Computed values

compound  symmetry  case  method  remark  result
orthorhombic Al₄NP₂As  Amm2  -  HSE06  -  calculated Eg 0.00 eV
monoclinic Zr₂CoSi₂  C2/m  [100] axis strained by -3%, remaining dimensions unchanged  PET-OMat-S (machine-learned potential)  without LO-TO splitting  highest Γ-point phonon frequency 426 cm-1
tetragonal CuGa₃Sb₂Te₂  P4̄m2  -  B1WC  -  calculated Eg 0.70 eV
monoclinic CsRbLiSb  P2₁/m  -  SevenNet-0+D3(BJ) (machine-learned potential)  doubtful: it relaxed to a cell whose proportions differ from the given one's by over 8%  cell volume per atom 40.5 Å³/atom
trigonal CsScGeBr₆  P312  +3% shear deformation between [112̄0] and [0001]  PET-OMAD-S (machine-learned potential)  -  strain energy Es 0.538 meV per atom; shear component of the stress tensor 0.145 GPa
orthorhombic Nb₅Cr  Cmmm  at a pressure of 20 GPa  HISS  -  DOS within ~0.2 eV of EF 0.836 states/eV per atom
orthorhombic Si₂CN₄  Aea2  biaxially strained by -0.5% in the (001) plane  GFN1-xTB (tight binding)  -  calculated min. direct gap 4.099 eV
tetragonal Ag₂SbAlTe₄  I4̄  -  r²SCAN  -  mh* (harmonic average over directions) 0.448 m_0